compound & symmetry & functional & result \\
\hline
CsSb$_{2}$F$_{7}$ & #15 & r²SCAN+rVV10 & G 12 GPa; modulus of elasticity in tension 31 GPa \\
K$_{3}$Au$_{3}$Sb$_{2}$ & #166 & DFT-HSE06 & theoretical smallest valence-to-conduction band separation at the same k-point 1.41 eV; theoretical band gap with SOC 1.10 eV \\